Compound, Symmetry, Case, Theory, Remark, Result, measured
PbTiO₃, Pm-3m, in the PbZrO₃ lattice, PET-OMAD-S (machine-learned potential), -, G_Hill 53.95 GPa; E_VRH 133.9 GPa; single-crystal elastic constant C11 134.0 GPa; single-crystal elastic constant C12 62.39 GPa; single-crystal elastic constant C44 71.02 GPa; Hill-averaged Poisson ratio 0.241, "unstrained PbTiO3 (P4mm): Young's modulus 81 GPa (298 K); unstrained PbTiO3 (cubic paraelectric, Pm-3m): C11 234 GPa (783 K), C44 62 GPa (783 K); unstrained PbTiO3 (perovskite, P4mm): Poisson's ratio 0.2 (ceramic, approximate)"
PdCd₂, I4/mcm, -, SevenNet-0 (machine-learned potential), -, G_Hill 10.05 GPa; E_VRH 28.62 GPa; single-crystal elastic constant C11 69.48 GPa; single-crystal elastic constant C12 66.98 GPa; single-crystal elastic constant C13 48.85 GPa; single-crystal elastic constant C33 95.44 GPa, -
BAlAsBi, P3m1, -, SevenNet-l3i5 (machine-learned potential), -, G_Hill 26.91 GPa; E_VRH 68.73 GPa; single-crystal elastic constant C11 81.29 GPa; single-crystal elastic constant C12 27.67 GPa; single-crystal elastic constant C13 29.42 GPa; single-crystal elastic constant C33 140.6 GPa, -
TlAlPAs, Pmm2, -, PET-OMat-S (machine-learned potential), -, G_Hill 29.47 GPa; E_VRH 75.41 GPa; Hill-averaged Poisson ratio 0.279; polycrystalline P-wave velocity 4.206 km s⁻¹; transverse sound velocity v_t of the polycrystalline aggregate 2.327 km s⁻¹; Debye temperature Θ_D from the average sound velocity 261.5 K, -
VMnN, I-4m2, -, MACE-MPA-0 (machine-learned potential), -, G_Hill 73.70 GPa; E_VRH 174.7 GPa; single-crystal elastic constant C11 314.2 GPa; single-crystal elastic constant C12 72.59 GPa; single-crystal elastic constant C13 37.10 GPa; single-crystal elastic constant C33 83.73 GPa, -
Ta₂W₃C₂N₃, Pm, -, SevenNet-l3i5 (machine-learned potential), -, G_Hill 134.1 GPa; E_VRH 357.0 GPa; Hill-averaged Poisson ratio 0.331; polycrystalline P-wave velocity 5.902 km s⁻¹; transverse sound velocity v_t of the polycrystalline aggregate 2.967 km s⁻¹; Debye temperature Θ_D from the average sound velocity 449.9 K, -
K₂NbBiO₆, Fm-3m, -, SevenNet-l3i5 (machine-learned potential), -, G_Hill 82.39 GPa; E_VRH 202.9 GPa, -
zinc-blende AlP, -, -, GGA-PBE, -, G_Hill 46.81 GPa; E_VRH 118.1 GPa; single-crystal elastic constant C11 125.4 GPa; single-crystal elastic constant C12 61.29 GPa; single-crystal elastic constant C44 60.32 GPa, -
Ba2TaSnO6, P4/mmm, -, GGA-PBEsol, -, G_Hill 80.72 GPa; E_VRH 201.9 GPa; single-crystal elastic constant C11 297.8 GPa; single-crystal elastic constant C12 84.08 GPa; single-crystal elastic constant C13 66.03 GPa; single-crystal elastic constant C33 207.4 GPa, -
SC16 AlAs, -, -, PBE+D3(BJ), -, G_Hill 44.02 GPa; E_VRH 109.6 GPa; single-crystal elastic constant C11 127.3 GPa; single-crystal elastic constant C12 43.48 GPa; single-crystal elastic constant C44 45.51 GPa, "AlAs (F-43m): shear modulus 42.4 GPa, Young's modulus 116 GPa"
Sr₂HfTiO₆, Amm2, -, SevenNet-l3i5 (machine-learned potential), -, G_Hill 74.80 GPa; E_VRH 189.5 GPa; Hill-averaged Poisson ratio 0.267; polycrystalline P-wave velocity 6.188 km s⁻¹; transverse sound velocity v_t of the polycrystalline aggregate 3.489 km s⁻¹; Debye temperature Θ_D from the average sound velocity 485.9 K, -
Cd₃S₂Te, I-4m2, -, PET-OMAD-S (machine-learned potential), -, G_Hill 14.51 GPa; E_VRH 39.86 GPa; single-crystal elastic constant C11 80.86 GPa; single-crystal elastic constant C12 32.53 GPa; single-crystal elastic constant C13 46.28 GPa; single-crystal elastic constant C33 60.95 GPa, -
ordered Sn₀.₁₂₅Ge₀.₈₇₅, P-43m, in the SnSi₇ lattice, MACE-MPA-0 (machine-learned potential), -, G_Hill 36.60 GPa; E_VRH 98.81 GPa; single-crystal elastic constant C11 139.8 GPa; single-crystal elastic constant C12 94.63 GPa; single-crystal elastic constant C44 50.57 GPa; Hill-averaged Poisson ratio 0.350, -
ZrVN2, R-3m, -, PET-OMAD-S (machine-learned potential), -, G_Hill 130.9 GPa; E_VRH 338.2 GPa; single-crystal elastic constant C11 427.5 GPa; single-crystal elastic constant C12 176.6 GPa; single-crystal elastic constant C13 208.8 GPa; single-crystal elastic constant C33 391.0 GPa, -
Sc₂GaAlO₆, R3, -, GGA-PBE, -, G_Hill 82.51 GPa; E_VRH 213.9 GPa; single-crystal elastic constant C11 330.7 GPa; single-crystal elastic constant C12 159.1 GPa; single-crystal elastic constant C13 95.94 GPa, -
Zr2N2O, I4/mmm, -, GGA-PBE, -, G_Hill 39.24 GPa; E_VRH 108.2 GPa; maximum phonon frequency at Γ (simulation cell) 803.8 cm^-1; Hill-averaged Poisson ratio 0.379; polycrystalline P-wave velocity 6.938 km s⁻¹; transverse sound velocity v_t of the polycrystalline aggregate 3.060 km s⁻¹, -
Y₂AsTe₂S, P-3m1, -, SevenNet-0 (machine-learned potential), doubtful: it relaxed to a cell whose proportions differ from the given one's by over 8%, G_Hill 25.84 GPa; E_VRH 69.54 GPa; single-crystal elastic constant C11 101.4 GPa; single-crystal elastic constant C12 49.45 GPa; single-crystal elastic constant C13 67.44 GPa; single-crystal elastic constant C33 109.3 GPa, -
Sr₂ZrHfO₆, P4mm, -, SevenNet-0 (machine-learned potential), -, G_Hill 70.49 GPa; E_VRH 182.6 GPa; single-crystal elastic constant C11 307.6 GPa; single-crystal elastic constant C12 85.10 GPa; single-crystal elastic constant C13 85.45 GPa; single-crystal elastic constant C33 225.1 GPa, -
Mo₅RuAl₂, P-4m2, -, SevenNet-0 (machine-learned potential), -, G_Hill 75.85 GPa; E_VRH 205.9 GPa; single-crystal elastic constant C11 383.9 GPa; single-crystal elastic constant C12 178.0 GPa; single-crystal elastic constant C13 161.3 GPa; single-crystal elastic constant C33 398.3 GPa, -
MgF₂, P4₂/mnm, in the MnF₂ lattice, GGA-PBEsol, -, G_Hill 34.95 GPa; E_VRH 81.86 GPa; single-crystal elastic constant C11 66.33 GPa; single-crystal elastic constant C12 20.76 GPa; single-crystal elastic constant C13 24.98 GPa, "unstrained MgF2 (rutile, P42/mnm): shear modulus 54.31 GPa (single crystal, 298 K, Hill average from single-crystal constants, ultrasonic pulse); unstrained MgF2 (tetragonal, P42/mnm): Young's modulus 117 GPa (ceramic)"
CoNiGe₄, R-3m, -, PET-OMat-S (machine-learned potential), -, G_Hill 33.19 GPa; E_VRH 91.37 GPa; single-crystal elastic constant C11 165.0 GPa; single-crystal elastic constant C12 101.5 GPa; single-crystal elastic constant C13 103.6 GPa; single-crystal elastic constant C33 162.0 GPa, -
Fe₂Co₃MnNi₂, Pmmm, -, PET-OMat-S (machine-learned potential), -, G_Hill 81.45 GPa; E_VRH 200.8 GPa; Hill-averaged Poisson ratio 0.232; polycrystalline P-wave velocity 5.215 km s⁻¹; transverse sound velocity v_t of the polycrystalline aggregate 3.079 km s⁻¹; Debye temperature Θ_D from the average sound velocity 454.9 K, -
Pt₃Zn₃SiSn, Amm2, -, PET-OMAD-S (machine-learned potential), -, G_Hill 14.20 GPa; E_VRH 41.22 GPa, -
RuCoNi₂Si₈, Cmmm, -, PET-OMat-S (machine-learned potential), -, G_Hill 43.29 GPa; E_VRH 119.1 GPa; Hill-averaged Poisson ratio 0.376; polycrystalline P-wave velocity 6.545 km s⁻¹; transverse sound velocity v_t of the polycrystalline aggregate 2.918 km s⁻¹; Debye temperature Θ_D from the average sound velocity 410.0 K, -